In2CuCoNi2 in P3m1, +3% biaxial strain in the (0001) plane / PBEsol+DMFT / long-time d-shell moment in the paramagnet (maximum over sites) 0.604 Bohr magnetons / largest instantaneous d-shell magnetic moment 1.477 Bohr magnetons / effective mass enhancement 1.782
Co2TiTa in P4/mmm, -3% uniaxial strain along [001] / PBEsol+DMFT / long-time d-shell moment in the paramagnet (maximum over sites) 0.371 Bohr magnetons / largest instantaneous d-shell magnetic moment 1.616 Bohr magnetons / effective mass enhancement 1.467
NiAuSn in I4/mmm / PBEsol+DMFT / long-time d-shell moment in the paramagnet (maximum over sites) 0.117 Bohr magnetons / largest instantaneous d-shell magnetic moment 0.968 Bohr magnetons / effective mass enhancement 1.367
Co2MgCaSi2 in P-3m1, at 6 GPa / PBEsol+DMFT / long-time d-shell moment in the paramagnet (maximum over sites) 0.170 Bohr magnetons / largest instantaneous d-shell magnetic moment 1.321 Bohr magnetons / effective mass enhancement 1.308
CrTiHf2N4 in Imma / PBEsol+DMFT / long-time d-shell moment in the paramagnet (maximum over sites) 1.565 Bohr magnetons / largest instantaneous d-shell magnetic moment 2.253 Bohr magnetons / effective mass enhancement 3.033
SnTi3 in Pm-3m, -2.4% biaxial strain in the (110) plane / PBEsol+DMFT / long-time d-shell moment in the paramagnet (maximum over sites) 0.380 Bohr magnetons / largest instantaneous d-shell magnetic moment 1.701 Bohr magnetons / effective mass enhancement 1.329
CuCaO2 in Cmmm, -1.5% biaxial strain in the (010) plane / PBEsol+DMFT / long-time d-shell moment in the paramagnet (maximum over sites) 0.775 Bohr magnetons / largest instantaneous d-shell magnetic moment 0.913 Bohr magnetons
In2PdF5 in P4/mmm, -1% biaxial strain in the (001) plane / PBEsol+DMFT / long-time d-shell moment in the paramagnet (maximum over sites) 1.663 Bohr magnetons / largest instantaneous d-shell magnetic moment 1.744 Bohr magnetons
ZnMn3La2Ge4 in P-4m2 / PBEsol+DMFT / long-time d-shell moment in the paramagnet (maximum over sites) 3.085 Bohr magnetons / largest instantaneous d-shell magnetic moment 3.319 Bohr magnetons
V2Sn2STe7 in P3m1 / PBEsol+DMFT / long-time d-shell moment in the paramagnet (maximum over sites) 0.829 Bohr magnetons / largest instantaneous d-shell magnetic moment 2.015 Bohr magnetons / effective mass enhancement 1.459
MnCuO2 in P-1, +2% uniaxial strain along [100], other dimensions held / PBEsol+DMFT / long-time d-shell moment in the paramagnet (maximum over sites) 3.926 Bohr magnetons / largest instantaneous d-shell magnetic moment 3.999 Bohr magnetons
Zn3Rh4As in I4/mmm / PBEsol+DMFT / long-time d-shell moment in the paramagnet (maximum over sites) 0.033 Bohr magnetons / largest instantaneous d-shell magnetic moment 1.107 Bohr magnetons / effective mass enhancement 1.107
Mo4VS4Se6 in P3m1 / PBEsol+DMFT / long-time d-shell moment in the paramagnet (maximum over sites) 0.464 Bohr magnetons / largest instantaneous d-shell magnetic moment 1.869 Bohr magnetons / effective mass enhancement 1.286
SnMo2S6 in P-3m1 / PBEsol+DMFT / long-time d-shell moment in the paramagnet (maximum over sites) 0.169 Bohr magnetons / largest instantaneous d-shell magnetic moment 1.829 Bohr magnetons / effective mass enhancement 1.180
Fe6AlSnC2 in I4/mmm / PBEsol+DMFT / long-time d-shell moment in the paramagnet (maximum over sites) 0.876 Bohr magnetons / largest instantaneous d-shell magnetic moment 1.924 Bohr magnetons / effective mass enhancement 2.315
CrPt in P4/mmm, -3% uniaxial strain along [001], other dimensions held / PBEsol+DMFT / long-time d-shell moment in the paramagnet (maximum over sites) 1.747 Bohr magnetons / largest instantaneous d-shell magnetic moment 2.651 Bohr magnetons / effective mass enhancement 3.250
GaCu2AuS4 in P1 / PBEsol+DMFT / long-time d-shell moment in the paramagnet (maximum over sites) 0.018 Bohr magnetons / largest instantaneous d-shell magnetic moment 0.429 Bohr magnetons / effective mass enhancement 1.006
SnPdS4 in P2/m / PBEsol+DMFT / long-time d-shell moment in the paramagnet (maximum over sites) 0.000 Bohr magnetons / largest instantaneous d-shell magnetic moment 0.991 Bohr magnetons
Ca2CrVO6 in C2/m, on the lattice of Ca2CrTaO6 / PBEsol+DMFT / long-time d-shell moment in the paramagnet (maximum over sites) 2.897 Bohr magnetons / largest instantaneous d-shell magnetic moment 3.076 Bohr magnetons
BaRh2Sn in P63/mmc, -3% biaxial strain in the (10-10) plane / PBEsol+DMFT / long-time d-shell moment in the paramagnet (maximum over sites) 0.061 Bohr magnetons / largest instantaneous d-shell magnetic moment 1.091 Bohr magnetons / effective mass enhancement 1.139
rutile VO2 in P42/mnm, +1.5% shear strain between [110] and [001] / PBEsol+DMFT / long-time d-shell moment in the paramagnet (maximum over sites) 0.700 Bohr magnetons / largest instantaneous d-shell magnetic moment 1.596 Bohr magnetons / effective mass enhancement 2.029
Mn2LuSi2 in I4/mmm / PBEsol+DMFT / long-time d-shell moment in the paramagnet (maximum over sites) 2.004 Bohr magnetons / largest instantaneous d-shell magnetic moment 2.648 Bohr magnetons
Co7RuTa4 in P2/m, -1.2% biaxial strain in the (001) plane / PBEsol+DMFT / long-time d-shell moment in the paramagnet (maximum over sites) 0.260 Bohr magnetons / largest instantaneous d-shell magnetic moment 1.510 Bohr magnetons / effective mass enhancement 1.340
Pt3Fe5 in I-4m2, at 3 GPa / PBEsol+DMFT / long-time d-shell moment in the paramagnet (maximum over sites) 2.353 Bohr magnetons / largest instantaneous d-shell magnetic moment 2.670 Bohr magnetons
PdAu2 in Cmcm / PBEsol+DMFT / long-time d-shell moment in the paramagnet (maximum over sites) 0.018 Bohr magnetons / largest instantaneous d-shell magnetic moment 0.628 Bohr magnetons / effective mass enhancement 1.023
TiN in P-6m2, on the lattice of MoN / PBEsol+DMFT / long-time d-shell moment in the paramagnet (maximum over sites) 0.246 Bohr magnetons / largest instantaneous d-shell magnetic moment 1.434 Bohr magnetons / effective mass enhancement 1.313
Ga4RhRu5Mn2 in Cm, +1% biaxial strain in the (010) plane / PBEsol+DMFT (remark: not the ground state) / long-time d-shell moment in the paramagnet (maximum over sites) 3.048 Bohr magnetons / largest instantaneous d-shell magnetic moment 3.334 Bohr magnetons
Mn2SbBi in R-3m / PBEsol+DMFT / long-time d-shell moment in the paramagnet (maximum over sites) 3.710 Bohr magnetons / largest instantaneous d-shell magnetic moment 3.818 Bohr magnetons
PbNiMgLi in F-43m / PBEsol+DMFT / long-time d-shell moment in the paramagnet (maximum over sites) 0.041 Bohr magnetons / largest instantaneous d-shell magnetic moment 0.894 Bohr magnetons / effective mass enhancement 1.159
Mn3Ge in P63/mmc / PBEsol+DMFT / long-time d-shell moment in the paramagnet (maximum over sites) 1.563 Bohr magnetons / largest instantaneous d-shell magnetic moment 2.434 Bohr magnetons / effective mass enhancement 3.690
CoOsZr2 in R-3m, +1.5% biaxial strain in the (110) plane / PBEsol+DMFT (remark: not the ground state) / long-time d-shell moment in the paramagnet (maximum over sites) 0.731 Bohr magnetons / largest instantaneous d-shell magnetic moment 1.553 Bohr magnetons / effective mass enhancement 2.048
VHf3Te8 in R-3m / PBEsol+DMFT / long-time d-shell moment in the paramagnet (maximum over sites) 1.961 Bohr magnetons / largest instantaneous d-shell magnetic moment 2.515 Bohr magnetons / effective mass enhancement 2.710